DFT results

| Compound | Symmetry | System | Functional | Remark | Result |
|---|---|---|---|---|---|
| Ru (0001), bare | - | reaction Hf(NMe2)4 → Hf(NMe2)3* + NMe2* (Hf(NMe2)4 = tetrakis(dimethylamido)hafnium) at a full inhibitor layer of methoxytrimethylsilane (bound by SiMe3(OMe) → SiC4H11O* + ½ H2; 2.5 per nm²), less one molecule per cell,, 1.57 nm² cell, gas at 10 Pa | transition-state theory on optB88-vdW//r²SCAN+rVV10 | not checked against measurements; from a constrained structure, not a true saddle; the product can fall back, so it assumes a further step that takes 1 s; with estimated vibrations | base-10 logarithm of the per-site net rate in s⁻¹ at 150 °C, assuming no competing reactions -9.1; base-10 logarithm of the per-site net rate in s⁻¹ at 250 °C, assuming no competing reactions -11.2; base-10 logarithm of the per-site net rate in s⁻¹ at 350 °C, assuming no competing reactions -12.6 |
| the gas-phase dissociative ionization e⁻ + RuCpH(CO) → RuCpH + CO⁺ + 2 e⁻ | - | - | B2GP-PLYP-D3(BJ)//ωB97X-D3(BJ) | not checked against measurements | thermochemical reaction threshold ΔE(0 K) 16.36 eV |
| reaction [Ni(H$_{2}$O)$_{6}$]²⁺ + C$_{2}$H$_{4}$N$_{4}$ ⇌ [Ni(C$_{2}$H$_{4}$N$_{4}$)(H$_{2}$O)$_{5}$]²⁺ + H$_{2}$O in aqueous solution | - | ligand, in any protonation state: 3-amino-1,2,4-triazole | PBE0-D3(BJ)/SMD//B3LYP-D4 with 12 explicit outer waters | the same calculation in ωB97M-V/SMD missed its lab check; the method's mean absolute error on like measurements is 2.2 log units | log10 K$_{assoc}$ at T = 25 °C 5.2 |
| Si(110) covered with hydrogen except at the reacting site | - | band of the Si-H stretch of SiH bonded to three Si (one mode per cell) at the reacting site after the step NH3(g) → NH2* + H* (at two bonded surface atoms (bare Si and bare Si)), 1.3 nm² cell | r²SCAN+rVV10 | not checked against measurements; this method's intensities are noisy on Si and Ge, and weak ones by twofold or more; the product may have lower forms | infrared intensity per cell for polarization perpendicular to the surface 9.0 km/mol |
| a 6-atom Al cluster on Ti(0001) | - | unreacted with the surface | RPBE | the same calculation in r2SCAN+rVV10 missed its lab check; a larger cell may hold a lower, longer shape; rests on an intact structure that is metastable against reacting with the surface; the slab's magnetism may be an artefact | energy of the heaped or upright form less the flat-lying form 0.48 eV |
| gas-phase dissociation ZrCl2(OMe)⁻ → ZrCl(OMe)⁻ + Cl | - | - | ωB97M-V//ωB97X-D3(BJ) | not checked against measurements | D(0 K) 5.24 eV |
| bare RuAl (110) substrate | - | C atom (in C2H6Si; bonded to 3 H and Si; one of 2 alike) of reacted SiMe3Cl (split into C2H6Si (on Ru), CH3 (on Ru) and Cl (on Al and Ru)), coverage 1.00 per nm² | r²SCAN ΔSCF on r²SCAN+rVV10 geometries | its lab check passed, but had no case like this; other products may be lower | BE(C 1s) relative to the Fermi edge with single-line experimental calibration 283.48 eV |
| methylated a-SiO$_{2}$ slab modeling SiOCH, bearing 2.8 Si-CH$_{3}$ groups and 1.4 OH groups per nm² | - | reaction O-H* + Ru(acac)3 → O-Ru(acac)2* + Hacac (Ru(acac)3 = tris(acetylacetonato)ruthenium) at a full inhibitor layer of (dimethylamino)trimethylsilane (bound by SiMe3(NMe2) + H* → SiC3H9* + C2H7N; 0.7 per nm²), 1.45 nm² cell | HSE06-D3(BJ)//r²SCAN+rVV10 | not checked against measurements; an unconfirmed saddle; one patch of a glass that a learned potential made; the slab may have a lower form | apparent barrier (transition state vs. separated reactants) 0.61 eV |
| orthorhombic Pbcn (non-polar) HfO$_{2}$ doped with Mo at a 12.5% cation-site fraction, charge balanced by cation vacancies at a 6.25% cation-site fraction | - | stress-free, one quasi-random Hf26Mo4O64 cell | DFT (PBEsol) | not checked against measurements | smallest pseudocubic lattice constant 4.868 Å; intermediate axis length of the pseudocubic unit cell 5.188 Å; longest pseudocubic lattice constant 5.718 Å |
| Rh_2/NH-TiN(111) (full NH layer on the next N sites) | - | unreacted with the surface | DFT (PBEsol) | the same calculation in r2SCAN+rVV10 missed its lab check; rests on an intact structure that is metastable against reacting with the surface; an idealized termination; the flat form isn't level | energy of the heaped or upright form less the flat-lying form 0.63 eV |
| isolated V atom on substrate-free single-layer h-BN with a 21.8° misorientation tilt boundary of pentagons and heptagons having homonuclear B-B bonds | - | where it lands from above, in a periodic sheet of 96 atoms | r²SCAN+rVV10 | the cell has a second, opposite boundary | HOMO energy referenced to vacuum at the atom-bearing face -3.59 eV; lowest unoccupied level relative to vacuum on the atom side -2.38 eV |
| isolated neutral Br–Sb diatomic system | - | lowest electronic state found, relative to the separate atoms | scalar-relativistic ωB97M-V | not checked against measurements | interatomic potential at 0.7 Å 892.4 eV; interatomic potential at 0.8 Å 544.1 eV; interatomic potential at 0.9 Å 335.0 eV; interatomic potential at 1 Å 212.5 eV; interatomic potential at 1.1 Å 139.1 eV; interatomic potential at 1.2 Å 92.86 eV |
| IGZO | P2/m, no. 10 | N incorporated on the O sublattice (NO), with its cations ordered, in its lowest form at each charge | HSE06 hybrid DFT | the supercell may bias an open shell's anisotropy; not checked against measurements | dE_f/dε for biaxial strain in the (001) plane, tension positive, q = 0 6 meV/%; slope of defect formation energy vs. axial tensile strain, uniaxial stress in the [100] direction, q = 0 6 meV/% |
| Co5B16 | Pmma | - | rev-vdW-DF2 | - | phonon cutoff frequency ν$_{max}$, excluding LO–TO splitting 1066 cm^-1; ZPE 0.099 eV per atom; molar vibrational entropy at 298 K (per mole of formula units) 233.2 J/(mol K) |
| monoclinic hafnium oxide | P2$_{1}$/c, no. 14 | Sn incorporated on the Hf sublattice (SnHf), charge -2, no free-carrier scattering, 1e20 defects/cm³ | r²SCAN + T-matrix and Boltzmann transport | this method missed its lab check on dopants that give free carriers; the host's anharmonic force constants fit less well than usual | average inverse relaxation time for phonon-defect scattering at 1.5 THz (mass term only) 0.13 ns⁻¹; average inverse relaxation time for phonon-defect scattering at 2 THz (mass term only) 0.47 ns⁻¹; average inverse relaxation time for phonon-defect scattering at 3 THz (mass term only) 3.5 ns⁻¹; average inverse relaxation time for phonon-defect scattering at 4 THz (mass term only) 15 ns⁻¹; average inverse relaxation time for phonon-defect scattering at 6 THz (mass term only) 24 ns⁻¹; average inverse relaxation time for phonon-defect scattering at 8 THz (mass term only) 31 ns⁻¹ |
| nitrided SiO$_{2}$ on (001) silicon | - | Si atom (bonded to 1 O at 1.68 Å and 3 Si at 2.32 to 2.36 Å; 1.2 Å into the Si from the interface) in a stack | PBEsol ΔSCF on HSE06 geometries | atoms' shifts narrowly missed their lab check; one small model of the interface; the frozen core made Si's shifts 12% too large in test molecules | Si 2p chemical shift from the average binding energy in the bulk-like region of the elemental Si 0.70 eV; initial-state component of the Si 2p chemical shift from the mean peak position inside the silicon 0.29 eV; final-state (relaxation) component of the Si 2p chemical shift referenced to the mean peak position inside the silicon 0.41 eV |
| ordinary Si-Si bond close to the interface of SiO$_{2}$ with Si$_{0.75}$Ge$_{0.25}$(001) coherently strained to Si | - | 1.6 Å into the Si0.75Ge0.25 from interface 1, total charge 0, reaction: Si-Si + NH3 → Si-NH2 + H-Si | RPBE | one path at one site in one model; not checked against measurements | TS energy referenced to the separated reactants, neutral site and gas-phase NH$_{3}$ 3.45 eV; FS energy referenced to the separated reactants, neutral site and gas-phase NH$_{3}$ 1.93 eV |
| bare (111)-oriented copper surface | - | O atom (bonded to C; one of 2 alike) of intact adsorbed CoCp(CO)2, coverage 1.14 per nm² | RPBE ΔSCF on r²SCAN+rVV10 geometries | its lab check passed, but had no case like this | BE(O 1s) relative to the Fermi edge with single-line experimental calibration 531.66 eV |
| the reaction Ni(cyclo[CCHCHCHCH])(NO)* → Ni(NO)* + cyclo[CCHCHCHCH]* on Ni/Si-terminated NiSi(111) | - | - | rev-vdW-DF2 | - | d(Ni–C) at the transition state for the bond being cleaved 2.64 Å; magnitude of the imaginary frequency at the transition state in the rigid-slab approximation 67 cm^-1; net Bader charge on the adsorbate in the activated complex -1.43 e; ZPE correction to the forward barrier -0.01 eV |
| CdGe$_{2}$Y$_{2}$ | P4/mbm, no. 127 | r2SCAN structure | r²SCAN with spin–orbit coupling + Boltzmann transport with a constant relaxation time | the same calculation in r2SCAN missed its lab check on Hall coefficients for a constant mean free path; a component's sign depends on the scattering that is assumed | ordinary R$_{H}$ (B ∥ a, B → 0, 295 K) 1.08 ×10⁻¹⁰ m³/C; low-field ordinary Hall coefficient R$_{H}$ at 295 K for B ∥ c 27.6 ×10⁻¹⁰ m³/C; directionally averaged low-field Hall coefficient R$_{0}$ at T = 295 K 9.92 ×10⁻¹⁰ m³/C |
| ZrCl⁻ + NH$_{2}$ dissociation channel of gas-phase ZrCl(NH$_{2}$)⁻ | - | - | ωB97M-V//ωB97X-D3(BJ) | not checked against measurements | D(0 K) 4.36 eV |
| [SiO$_{2}$(OH)$_{2}$]2- + C$_{2}$H$_{5}$NO$_{2}$ = [SiO(C$_{2}$H$_{3}$NO$_{2}$)(OH)$_{2}$]2- + H$_{2}$O (aqueous) | - | ligand, in any protonation state: acetohydroxamate | r²SCAN-D4/SMD//B3LYP-D4 with no outer waters | not checked against measurements, and ωB97M-V/SMD's mean absolute error on binding constants is 8.1 log units | decadic logarithm of K$_{eq}$ at 25 °C 5.0 |
| fragmentation pathway [Si(SiH$_{3}$)F$_{3}$]⁺ → Si(SiH$_{3}$)F$_{2}$ + [F]⁺ (gas phase) | - | - | ωB97M-V//ωB97X-D3(BJ) | not checked against measurements | D(0 K) 13.66 eV |
| nickel monoaluminide | Pm$\bar{3}$m, no. 221 | in uniaxial strain normal to (100), lateral lattice held | r2SCAN meta-GGA | run without spin, though a magnetic state lies lower at the highest stress; past the first instability in r2SCAN | smallest nickel–aluminum separation at maximum stress between atoms that were neighbours at zero strain 3.02 Å; largest separation of initially neighbouring nickel and aluminum atoms at the highest stress reached 3.02 Å |